Computed values

Calculations on the (01-12) surface of CoNi3P8 (R-3) (no spin) with r²SCAN yield a surface energy σ of 1.48 J/m^2.

Calculations on monoclinic Ag4GaTa3O12 (No. 11) with r²SCAN yield a mass density of 8.83 g/cm^3, an energy relative to competing phases of 64 meV atom⁻¹, an E_coh per atom of 5.51 eV/atom and a density of states at the Fermi energy of 0.21 per eV per atom.

Calculations on scheelite-type CaMoO4 (No. 88) with r2SCAN+U yield a mass density of 4.27 g/cm^3 and an energy relative to competing phases of -185 meV atom⁻¹. As measured, it has a density of 4.23 g/cm³ (powellite).

Calculations on orthorhombic BaO6 (No. 68) with r2SCAN+rVV10 yield a calculated minimum direct energy gap of 1.70 eV.